{"formula": "amorphous InGaZnO4 of low density (5.53 g/cm³)", "case": "H atom (of a hydroxyl; nearest O at 0.984 and 1.82 Å; its O has Ga at 1.87 Å (which has 3 O), In at 2.18 Å (5 O)) at an O vacancy holding two H (charge +2; as one H on metal and a hydroxyl; the missing O was bonded to 3 In and 1 Ga; nearest metals Ga at 1.9 Å, In at 2.3 Å, In at 2.4 Å, In at 2.6 Å and In at 3.5 Å)", "xc": "HSE06 on r2SCAN geometries", "remark": "such values missed their lab check, which had only other elements; a learned potential made the glass; includes a lasting rearrangement of the glass", "quadrupole coupling C_Q of ²H [MHz]": 0.238, "field-gradient asymmetry η": 0.10}